Simulation summary

We ran r²SCAN on Cu2YLaO2Se2 (P4mm) and found that its strongest Raman line is 53 cm-1, its strongest Raman line percent of area is 37, its strongest Raman line efficiency is 1200 ×10⁻⁹ per cm per sr, its total Raman efficiency is 3200 ×10⁻⁹ per cm per sr and its mean electronic permittivity is 7.13.
When Ba2NbO(PO4)2F (P21) is calculated with r²SCAN, the strongest Raman line is 858 cm-1, the strongest Raman line percent of area is 13, the strongest Raman line efficiency is 50 ×10⁻⁹ per cm per sr, the total Raman efficiency is 390 ×10⁻⁹ per cm per sr and the mean electronic permittivity is 2.94.
We ran r²SCAN on ilmenite-type zinc tin trioxide and found that its strongest Raman line is 633 cm-1, its strongest Raman line percent of area is 67, its strongest Raman line efficiency is 350 ×10⁻⁹ per cm per sr, its total Raman efficiency is 510 ×10⁻⁹ per cm per sr and its mean electronic permittivity is 4.25.
When Zn2TeSe (Cm) is calculated with r²SCAN+rVV10 and r²SCAN, the strongest Raman line is 143 cm-1, the strongest Raman line percent of area is 15, the strongest Raman line efficiency is 55 ×10⁻⁹ per cm per sr, the total Raman efficiency is 370 ×10⁻⁹ per cm per sr and the mean electronic permittivity is 7.19.
We ran r²SCAN on Rh2Sr (Fd-3m) and found that its strongest Raman line is 153 cm-1.
When zinc tantalate (Imm2) is calculated with r²SCAN, the strongest Raman line is 287 cm-1, the strongest Raman line percent of area is 14, the strongest Raman line efficiency is 160 ×10⁻⁹ per cm per sr, the total Raman efficiency is 1100 ×10⁻⁹ per cm per sr and the mean electronic permittivity is 5.10.
We ran r²SCAN on AlGaP2 (R3m) and found that its strongest Raman line is 351 cm-1, its strongest Raman line percent of area is 44, its strongest Raman line efficiency is 310 ×10⁻⁹ per cm per sr, its total Raman efficiency is 720 ×10⁻⁹ per cm per sr and its mean electronic permittivity is 8.34.
We ran r²SCAN+rVV10 and r²SCAN on Al3InTe4 (P6_3mc) and found that its strongest Raman line is 99 cm-1, its strongest Raman line percent of area is 82, its strongest Raman line efficiency is 6100 ×10⁻⁹ per cm per sr, its total Raman efficiency is 7500 ×10⁻⁹ per cm per sr and its mean electronic permittivity is 7.39.
When AlLaCaO4 (I4mm) is calculated with r²SCAN, the strongest Raman line is 290 cm-1, the strongest Raman line percent of area is 20, the strongest Raman line efficiency is 15 ×10⁻⁹ per cm per sr, the total Raman efficiency is 72 ×10⁻⁹ per cm per sr and the mean electronic permittivity is 3.98.
When AlInAg2Se4 (I-4) is calculated with r²SCAN+rVV10 and r²SCAN, the strongest Raman line is 171 cm-1, the strongest Raman line percent of area is 64, the strongest Raman line efficiency is 5600 ×10⁻⁹ per cm per sr, the total Raman efficiency is 8800 ×10⁻⁹ per cm per sr and the mean electronic permittivity is 6.98.
We ran r²SCAN+rVV10 and r²SCAN on TiMgAg2Se4 (I-4) and found that its strongest Raman line is 220 cm-1, its strongest Raman line percent of area is 45, its strongest Raman line efficiency is 4600 ×10⁻⁹ per cm per sr, its total Raman efficiency is 10000 ×10⁻⁹ per cm per sr and its mean electronic permittivity is 7.42.
We ran r²SCAN on jadeite (AlNaSi2O6) (C2/c) and found that its strongest Raman line is 698 cm-1, its strongest Raman line percent of area is 25, its strongest Raman line efficiency is 16 ×10⁻⁹ per cm per sr, its total Raman efficiency is 66 ×10⁻⁹ per cm per sr and its mean electronic permittivity is 2.73.